Calculated properties

Q: What does r2SCAN meta-GGA give for tetragonal YNi$_2$Sn$_2$ (No. 139)?
A: The electrons per atom (filled shells, Sn 5p) is 3.1 and the band centre from the Fermi level (filled shells, Sn 5p) is -3.21 eV.

Q: What does r²SCAN shifted to the HSE06 gap give for tetragonal Rb$_2$Pd$_4$U$_6$S$_{17}$ (No. 128)?
A: The theoretical onset above band gap is 0.11 eV, the onset of direct absorption at 10 per μm is 2.09 eV, the direct absorption at 589 nm is 12 per μm and the efficiency of an ideal solar cell 0.5 μm thick by direct absorption is 25.5 %.